DFT results

Task: estimate the r²SCAN result for Pt substituting for Pd (next to 2 Cu, 2 In and 8 Pd) in Pd6CuIn [P4/mmm] (1 in 24).
Answer: density of states N(E) averaged over approximately EF ± 0.4 eV 0.827 states/eV per atom

Task: estimate the HSE06 result for the (11-20) surface plane of AuIn4Sb [#166] (6.9 Å thick) (remark: doubtful: it includes the strain energy of another functional's geometry).
Answer: surface energy σ 0.43 J m⁻²

Task: estimate the BEEF-vdW result for an Al-on-Sn substitution in Pd6SnBi2 [#8] (sublattice concentration 1/4).
Answer: density of states N(E) averaged over approximately EF ± 0.4 eV 0.400 states/eV per atom

Q: What does r²SCAN give for the (11-20) surface plane of NiAl5 [#164] (5.6 Å thick)?
A: The mean distance to the closest neighbouring atom is 2.562 Å, the slab thickness between the outermost nuclei is 4.217 Å and the smallest interatomic separation is 2.313 Å.

Task: estimate the HISS+SOC result for Pd2Al [#62].
Answer: theoretical Eg 0.00 eV

Task: estimate the r²SCAN result for Zr4PN2 [#63].
Answer: lattice constant a 3.398 Å, b lattice parameter 10.87 Å and cell length c 11.40 Å

Task: estimate the r2SCAN-L result for Au3In3BiSb2 [#156] (remark: doubtful).
Answer: density of states N(E) averaged over approximately EF ± 0.4 eV 0.431 states/eV per atom

Q: What does PBEsol give for the (001) surface plane of MgRuO4 [#14] (7.5 Å thick)?
A: The vacuum work function is 5.47 eV.